First-principles data

Compound & Space group & Case & Theory & Remark & Result \\
\hline
ordered RbKAgAs$_{0.5}$P$_{0.5}$ & #6 & - & N12 & - & hole eff. mass (directional harmonic avg.) 2.416 m_e; VRH shear modulus G 9.96 GPa; isotropic Young's modulus in the Voigt–Reuss–Hill (VRH) scheme 25.65 GPa; highest Γ-point phonon frequency of the simulation cell 292.9 cm⁻¹; alloy formation enthalpy from the P21/m parent compounds RbKAgP and RbKAgAs 1.148 meV/atom; ν (Hill average) 0.288 \\
Lu$_2$Si$_2$S$_7$ & #12 & - & PBEsol & without LO-TO splitting & ω$_{max}$(Γ) 527 cm⁻¹ \\
Ag2InBS4 & I-4 & +3% biaxial strain in the (001) plane & sX-LDA & - & computed bandgap energy 1.98 eV \\
W$_3$Ge$_2$Si$_4$ & #21 & - & SevenNet-l3i5 (machine-learned potential) & without LO-TO splitting & ω$_{max}$(Γ) 380 cm⁻¹ \\
ordered Ba$_{0.5}$Ca$_{0.5}$AgAs$_{0.5}$P$_{0.5}$ & #12 & - & GW (G0W0@r2SCAN) & - & computed direct gap E$_g$,dir 0.388 eV \\
Ta$_2$WTi & #225 & - & SevenNet-l3i5 (machine-learned potential) & - & volume 17.3 Å³/atom \\
Sr$_2$RuHgO$_6$ & #12 & - & WC & - & volume 13.8 Å³/atom \\
LaP$_2$O$_4$I & #123 & - & HSE06 & - & computed bandgap energy 0.00 eV \\
Zn2SbBr & I-42d & - & PBEsol & - & softest optical mode frequency at q = 0 (negative if unstable) 32.68 cm⁻¹ \\
VMn$_2$ & #139 & - & r2SCAN & without LO-TO splitting & ω$_{max}$(Γ) 355 cm⁻¹ \\
SrAg$_2$Al & #166 & - & PET-MAD-S 1.6 (machine-learned potential) & - & volume 24.7 Å³/atom \\
Ta2NbPt & Fm-3m & - & SevenNet-0 (machine-learned potential) & - & VRH shear modulus G 15.64 GPa; isotropic Young's modulus in the Voigt–Reuss–Hill (VRH) scheme 45.81 GPa; single-crystal elastic constant C11 223.5 GPa; single-crystal elastic constant C12 208.8 GPa; single-crystal elastic constant C44 25.72 GPa; ν (Hill average) 0.464 \\
CaIrSn$_3$ & #107 & - & PBEsol & - & bulk elastic modulus 78 GPa \\
TaZn$_5$ & #189 & - & HSE06 & - & formation enthalpy 0.19 eV per atom \\
TaNb2AsBi2 & Imm2 & - & PET-OMAD-S (machine-learned potential) & - & bulk elastic modulus 130 GPa \\
ordered Ge$_{0.5}$Sn$_{0.5}$S$_{0.5}$Se$_{0.5}$ & #8 & - & HSE06 & doubtful: it relaxed to a cell whose proportions differ from the given one's by over 8% & volume 25.2 Å³/atom \\